With HSE06, we obtain for Cs3H2F (space group Immm) (at 1.5 GPa) a lowest optical-branch frequency at the BZ center (negative for an imaginary mode) of 43.63 cm⁻¹.

Calculations on monoclinic RbCu2AgTeSe (space group Cm) with PBEsol yield a maximum phonon frequency at Γ (simulation cell) of 311.6 cm⁻¹, a RbCu3TeSe–RbAg3TeSe mixing energy (P3m1 endmembers as reference) of -4.65 meV per atom, an orientationally averaged effective hole mass (harmonic average) of 0.475 m_e, a Voigt–Reuss–Hill shear modulus of 9.23 GPa, a polycrystalline Young's modulus (Hill) of 23.27 GPa and a VRH Poisson's ratio of 0.261.

With rVV10, we obtain for AlCl2I (space group C2/m) (remark: without LO-TO splitting) a highest Γ-point phonon frequency of 520 cm⁻¹.

Calculations on tetragonal BaTiO3 with r²SCAN+D3(BJ) yield a formation energy per atom of -3.5 eV/atom. Experimentally, it has a formation enthalpy of -394.8 kcal/mol.

Calculations on trigonal Sc2O2S (space group P-3m1) with LDA yield a calculated bandgap energy of 1.8 eV.

Calculations on orthorhombic RhPdAg4 (space group Pmmm) with PBEsol yield a lowest optical-branch frequency at the BZ center (negative for an imaginary mode) of 58.78 cm⁻¹.

With r2SCAN, we obtain for hexagonal NbNi5 (space group P-62m) (remark: without LO-TO splitting) a highest Γ-point phonon frequency of 295 cm⁻¹.

With r2SCAN, we obtain for monoclinic K2MgGeSe3S (space group Cm) an orientationally averaged effective hole mass (harmonic average) of 0.867 m_e, a maximum phonon frequency at Γ (simulation cell) of 367.4 cm⁻¹ and a K2MgGeSe4–K2MgGeS4 mixing energy (I-42m endmembers as reference) of 3.494 meV per atom.

With r²SCAN+D3(BJ), we obtain for 1T-HfS2 (space group P-3m1) (+1.5% shear strain between [1-100] and [11-20]) (remark: doubtful) a c-axis phonon thermal conductivity κph at T = 300 K of 2.910 W/m·K.

Calculations on trigonal ScInGaAl3P6 (space group P3) with GFN1-xTB (tight binding) yield a Voigt–Reuss–Hill shear modulus of 25.47 GPa, a polycrystalline Young's modulus (Hill) of 67.80 GPa, a maximum phonon frequency at Γ (simulation cell) of 420.5 cm⁻¹, a VRH Poisson's ratio of 0.331, a speed of sound (longitudinal, polycrystalline) of 5.669 km s⁻¹ and a shear sound speed (polycrystalline) of 2.849 km s⁻¹.

Calculations on rhombohedral MgGeN2 (space group R3m) with r²SCAN+D3(BJ) yield a CBM effective mass of 0.16 m_e.

Calculations on Ba4SiGeO8 (space group Pmn21) (at 16 GPa) with HSE06 (remark: without LO-TO splitting) yield a highest Γ-point phonon frequency of 992 cm⁻¹.